[a collision-limit estimate on r2SCAN-D4//PBE0-D3(BJ)] gas-phase reaction Ti(NMe2)3(OPh) → Ti(NMe2)3 + OPh (remark: not checked against measurements): log10 of an upper bound on the high-pressure rate constant in s⁻¹ at 200 °C = -23.0, log10 of an upper bound on the high-pressure rate constant in s⁻¹ at 300 °C = -15.5, log10 of an upper bound on the high-pressure rate constant in s⁻¹ at 400 °C = -10.3
[HSE06 on r2SCAN geometries] amorphous In-Ga-Zn oxide (In:Ga:Zn = 5:1:3), O atom (bonded to 3 In and 1 Zn; 3.23 Å from the defect) at an O vacancy (charge 0; the missing O was bonded to 4 In; nearest metals In at 1.7 Å, In at 1.9 Å, In at 2.1 Å, In at 2.6 Å and Zn at 3.2 Å) (remark: such values missed their lab check; a learned potential made the glass; it may ionize in a larger cell): electric quadrupole coupling constant C_Q of the O-17 nucleus = 2.26 MHz
[scalar-relativistic Hartree-Fock] isolated neutral He–Pt atom pair, lowest-lying state found, central collision (b = 0), energy in the centre-of-mass frame (remark: not checked against measurements; lacks spin-orbit coupling, which matters here): minimum approach distance at an energy of 1 eV = 1.739 Å, minimum approach distance at an energy of 3 eV = 1.387 Å, minimum approach distance at an energy of 10 eV = 1.111 Å, minimum approach distance at an energy of 30 eV = 0.894 Å, minimum approach distance at an energy of 100 eV = 0.664 Å
[CCSD(T)//ωB97X-D3(BJ)] reaction SnBrI3(g) + e⁻ → SnI3⁻(g) + Br(g) (remark: not checked against measurements): thermochemical threshold at 0 K = -1.04 eV
[ωB97X-D3(BJ)] gaseous ScCl3(NCMe)⁺, doublet, cation of: (acetonitrile)trichloroscandium: Hirshfeld charge on Sc = 0.69 e, lowest Cl Hirshfeld atomic charge = -0.15 e, maximum Hirshfeld partial charge among the Cl atoms = 0.03 e, Hirshfeld charge on the acetonitrile ligand = 0.39 e, Sc Hirshfeld spin population = 0.00, lowest Hirshfeld atomic spin density among the Cl atoms = 0.00
[rev-vdW-DF2] clean Cu(100), ordered monolayer of the carboxylic acid C7H6O2 (R-COOH → RCOO* + ½ H2, R = phenyl), coverage 4.51 molecules nm⁻², 2 per surface cell (remark: this kind of calculation missed its lab check): monolayer thickness (top atom of the uncoated surface to top atom of the molecules, excluding H) = 6.7 Å
[r2SCAN+rVV10 with spin–orbit coupling] substitutional Ti on the B site (Ti_B) in freestanding monolayer h-BN (remark: the electrons may not be bound; such values missed their lab check): trap level Et − Ev (-1/0) = 4.58 eV, CTL (0/-1) w.r.t. vacuum = -1.46 eV
[r2SCAN on HSE06 geometries] monoclinic HfO2 in P21/c, vacancy of O next to interstitial H, charge -2, spin 1/2, on the O site with 4 Hf at a mean 2.20 Å, about C1 symmetry, nucleus: O with 4 Hf at 2.06 to 2.31 Å and 1 H at 2.21 Å, 4.02 Å from the atom with the most spin (remark: in a test radical the isotropic part was over 25% off the all-electron value): isotropic ¹⁷O HFCC = -9.71 MHz, A_dip(¹⁷O) (A∥ = A_iso + 2A_dip) = -2.94 MHz